DFT results

1. alpha-Bi2O2(SeO3) (Aem2): HSE high-frequency dielectric constant ε∞ 4.54, refractive index 2.13, Δn 0.115, below-gap reflectance 0.130, electronic polarizability volume 16.3 Å³ per formula unit
2. ErAgS2 (I41md), electron transport: HSE thermopower at 300 K for a doping level of 1e+18 cm⁻³ -328 μV K⁻¹, thermopower at 300 K for a doping level of 1e+19 cm⁻³ -147 μV K⁻¹, thermopower at 300 K for a doping level of 1e+20 cm⁻³ -39 μV K⁻¹
3. calcium nitride fluoride (Ca2NF) (Fd-3m), electron transport: HSE06+SOC thermopower at 300 K for a doping level of 1e+18 cm⁻³ -390 μV K⁻¹, thermopower at 300 K for a doping level of 1e+19 cm⁻³ -201 μV K⁻¹, thermopower at 300 K for a doping level of 1e+20 cm⁻³ -62 μV K⁻¹
4. Ba2SnF8 (C2/m): HSE high-frequency dielectric constant ε∞ 2.08, refractive index 1.44, Δn 0.045, below-gap reflectance 0.033, electronic polarizability volume 12.8 Å³ per formula unit
5. Li10Zn4O9 (P42/nmc): r²SCAN one-dimensional rms displacement of Li atoms at 298 K 0.099 angstrom, one-dimensional rms displacement of Zn atoms at 298 K 0.079 angstrom, one-dimensional rms displacement of O atoms at 298 K 0.078 angstrom
6. Ba3Al2P4 (Pnma), electron transport: HSE06+SOC (S²σ/τ)_max at T = 300 K 11 ×10¹⁰ W/(m K² s), (S²σ/τ)_max at T = 600 K 21 ×10¹⁰ W/(m K² s), (S²σ/τ)_max at T = 900 K 26 ×10¹⁰ W/(m K² s)
7. delafossite LuAgO2 (R-3m), holes: HSE06+SOC (S²σ/τ)_max at T = 300 K 38 ×10¹⁰ W/(m K² s), (S²σ/τ)_max at T = 600 K 70 ×10¹⁰ W/(m K² s), (S²σ/τ)_max at T = 900 K 86 ×10¹⁰ W/(m K² s)
8. alpha-gallium nitride, Ga 2p core-level photoemission, reference: gallium, in space group 64: r²SCAN core-level binding energy referenced to the VBM 1115.64 eV, XPS binding energy shift -0.76 eV, core-level shift in the initial-state approximation -2.25 eV, final-state screening contribution to the chemical shift 1.49 eV
9. Ca2ZrTiO6 (P21/c), T = 300 K: r²SCAN median MFP of heat-carrying phonons 16 nm, median group velocity of heat-carrying phonons 3.7 km s⁻¹, κ-weighted median phonon relaxation time 4.0 ps
10. Cu2SnSeS2 (Cmc21): r²SCAN mean Cu on-site force constant 60 N/m, mean Sn on-site force constant 176 N/m, mean Se on-site force constant 111 N/m, mean S on-site force constant 139 N/m
11. Ca2GaAlO5 (Ima2), electrons: r2SCAN+SOC (S²σ/τ)_max at T = 300 K 2.8 ×10¹⁰ W/(m K² s), (S²σ/τ)_max at T = 600 K 7.5 ×10¹⁰ W/(m K² s), (S²σ/τ)_max at T = 900 K 13 ×10¹⁰ W/(m K² s)
12. BiAu3O6 (C2/m), T = 300 K: r²SCAN cubic anharmonic force as a percentage of the harmonic force at classical thermal displacements 15, four-phonon share of heat-carrying phonon scattering in per cent 11, percentage of lattice thermal conductivity from wave-like tunnelling 9